r2SCAN+rVV10 run on BeZr6Cl12 (R-3) finished: mass per unit volume = 3.70 g/cc, energy relative to the most stable decomposition products = -14 meV atom⁻¹, cohesive energy (E_coh) = 4.88 eV/atom